Simulation summary

Within r2SCAN-D4//ωB97X-D3(BJ), the gas-phase adduct of Ti(CH3O)2Br2 with CH3OH preceding protonolysis to Ti(CH3O)3Br and HBr (spin singlet) (remark: not checked against measurements) is found to have a ΔH(298 K) relative to separated reactants of -52.4 kJ/mol.

Cl trapped at a vacancy of N in TaN (space group P-6m2) (Cl next to 6 Ta and 8 N, including the vacancy's formation, Cl taken from Cl2 gas, removed N referred to the pure element) was studied in PBEsol on rescaled r2SCAN geometries (remark: not checked against measurements), where its solution energy E_sol excluding zero-point energy equals 5.38 eV and its energy of dissolution (r2SCAN ZPVE included) equals 5.45 eV.

Interstitial H next to interstitial H in θ-Al2O3 (space group C2/m) (charge -1, spin 1/2, about C1 symmetry, nucleus: O with 3 Al at 1.77 to 1.88 Å, 2.26 Å from the atom with the most spin) was studied in DD-PBE0 on HSE06 geometries (remark: this charge is never the stable one), where its isotropic ¹⁷O hyperfine constant A_iso equals -36.8 MHz, its ¹⁷O dipolar hyperfine coupling T (A∥ = a_iso + 2T) equals -6.51 MHz, its e²qQ/h for ¹⁷O equals 2.97 MHz and its ∫(ρ↑ − ρ↓) dV over the atom's Voronoi cell equals 0.037 electrons.

A Bi atom occupying a N lattice site in tetragonal dititanium nitride (space group P42/mnm) was studied in PBEsol on r2SCAN geometries (remark: not checked against measurements), where its solution energy of Bi relative to bulk Bi and N2 equals 11.03 eV.

The etch step H2O2(g) → H2O (near the surface, with no covalent bond to it) + O (on a further Ge and a further Si), with the surface's Ge-Si parted (the first reaction of H2O2 near the Ge-Si dimer bond of (*Ge)(*Si)(*SiH)GeH) on hydrogen-passivated Si0.5Ge0.5(100)-2×1 surface with a single H bonded to every dimer atom (at a site with one Ge that starts bonded to H at 1.54, Si at 2.40, Si at 2.46 and Ge at 2.44 Å, 1.22 nm² cell) was studied in RPBE//r2SCAN+rVV10 (remark: not checked against measurements; one random arrangement of the alloy), where its E_rxn (product minus isolated reactants) equals -3.91 eV.

Within LAK on r2SCAN geometries, an O atom (bonded to 3 In at 2.03 to 2.14 Å) in a-In–Ga–Zn–O with cation ratio In:Ga:Zn = 1:4:1 (pristine structure from quench run 6) (remark: such values missed their lab check; a learned potential made the glass) is found to have a NQCC C_Q for ¹⁷O of 4.98 MHz.

The reaction NH3(g) + CH3* → NH2* + CH4(g) (exchange with a surface group; the molecule's H atom bonds to the surface group's C atom, and the rest of the molecule stays on the surface) at a surface Ga atom on otherwise clean GaN(10-10), with one Al atom in the nearest like top site that isn't bonded to the site (a neighbouring N bears H, 1.32 nm² cell) was studied in ωB97M-V//r2SCAN+rVV10 (remark: not checked against measurements), where its E_a from the adsorbed state equals 1.72 eV, its transition-state energy relative to the separated reactants equals -0.26 eV and its reverse barrier from the adsorbed products equals 0.38 eV.

Within r2SCAN-D4//ωB97X-D3(BJ), the gas-phase formation of TiH2Cl2 and SiH3Cl from TiHCl3 and SiH4 via ligand exchange (remark: not checked against measurements) is found to have a Δ_rH(298 K) of 121.5 kJ/mol.